YbGa2Al2 (space group No. 139), (101) surface, Yb-terminated, with Al beneath by r2SCAN meta-GGA -> work function 2.73 eV
NaPt3B (space group No. 191), (0001) surface, terminated by a half-occupied layer of Na, with 3 Pt beneath by r2SCAN meta-GGA -> work function 3.97 eV
ErMoO4Cl (space group No. 12), V_O, site 4i at 0.46 0 0.2 by r2SCAN with HSE06 band edges (remark: further charges may be stable; 4f levels left out) -> transition level above valence band (+2/+1) 2.38 eV, transition level below conduction band (+2/+1) 1.37 eV, transition level above valence band (+1/0) 3.12 eV, transition level below conduction band (+1/0) 0.63 eV
Ca3N2 (space group R-3c), (10-11) surface, ending in Ca over N, Ca and N by r2SCAN meta-GGA -> outer atoms move out from slab middle (Ca) -0.90 Å
orthorhombic Y2TiO5 (space group Pnma), Ti and Y on each other's sites, charge: 0 by r2SCAN meta-GGA -> energy to exchange two nearby atoms 2.92 eV
ZrSiO4 (space group No. 141), La_Zr–H_i pair by PBE0 -> binding energy (positive if they attract) (La_Zr(+1) + H_i(+1) → La_Zr–H_i(+2)) 0.21 eV, binding energy (positive if they attract) (La_Zr(-1) + H_i(+1) → La_Zr–H_i(0)) 0.48 eV, binding energy (positive if they attract) (La_Zr(-1) + H_i(-1) → La_Zr–H_i(-2)) -0.03 eV
4H-SiC, Mg_Si–V_C pair by r2SCAN meta-GGA -> binding energy (positive if they attract) (Mg_Si(-1) + v_C(+2) → Mg_Si–v_C(+1)) 2.48 eV, binding energy (positive if they attract) (Mg_Si(-2) + v_C(+2) → Mg_Si–v_C(0)) 3.29 eV, binding energy (positive if they attract) (Mg_Si(-2) + v_C(+1) → Mg_Si–v_C(-1)) 2.67 eV, binding energy (positive if they attract) (Mg_Si(-2) + v_C(0) → Mg_Si–v_C(-2)) 1.61 eV
Ag2Al2Te3Se (space group No. 5), V_Ag, in the growth that favours it most by r2SCAN+rVV10 with HSE06 band edges -> formation energy with Fermi level at valence band top (charge 0) 0.90 eV, formation energy with Fermi level at valence band top (charge -1) 0.96 eV
Ba3Sb4 (space group No. 43), (101) surface, Sb-terminated, with Sb and Ba beneath, from the bulk band edges by r2SCAN+rVV10 -> ionization energy 3.77 eV
BeP2 (space group No. 15), V_P, site 4e at 0 0.07 0.25, in the growth that favours it most by r2SCAN with HSE06 band edges (remark: further charges may be stable) -> formation energy with Fermi level in mid gap 2.64 eV
beta-SnSe (space group No. 63), neutral V_Se, Se-rich by r2SCAN+rVV10 (remark: Another defect let the crystal relax to a form that is 6 meV per atom lower, so the crystal is unstable at 0 K, and these numbers are for the undistorted form) -> unrelaxed formation energy 2.59 eV, change of net moment 0.0 μB
Sr3WN4 (space group Pmn21), interstitial H, in the growth that favours it most by r2SCAN with HSE06 band edges -> formation energy with Fermi level in mid gap 0.85 eV